Computed values

PBEsol ΔSCF on r2SCAN+rVV10 geometries predicts that a surface Ta atom (bonded to 5 N, and to Si of the adsorbate; 0.5 Å below the adsorbate-free surface's top heavy atom) beside intact adsorbed SiF4 on distorted form of the adsorbate-free c-TaN(100) surface (surface concentration Γ = 0.65 nm⁻²) (remark: its lab check passed, but had no case like this; the thin slab distorts; the surface is metastable, as it has a lower form; partly dissociated, with a bond stretched by over 18%; the slab is probably too thin, so it may be 0.4 eV off; its calibration, in a metal, may not carry over) has a Ta 4f7/2 BE (vs. EF, one-point calibration to experiment) of 23.56 eV. r2SCAN ΔSCF on r2SCAN+rVV10 geometries predicts that a surface Ta atom (bonded to H and 10 Ta, and to P of the adsorbate; 0.1 Å above the adsorbate-free surface's top heavy atom; Ta-Ta 2.78 to 3.55 Å, Ta-adsorbate P 2.43 Å; one of 2 alike) beside reacted PH3 (split into P (on Ta) and 3 × H (on Ta)) on bare Ta(110) (coverage 0.81 per nm²) (remark: its lab check passed, but had no case like this; other products may be lower) has a Ta 4f7/2 BE (vs. EF, one-point calibration to experiment) of 21.94 eV, a binding energy offset of the tantalum 4f7/2 photoemission peak from the substrate's own peak of 0.37 eV, a Ta 4f7/2 BE shift from the substrate line (initial-state part only) of 0.36 eV and a Ta 4f7/2 final-state shift vs. the substrate line of 0.01 eV.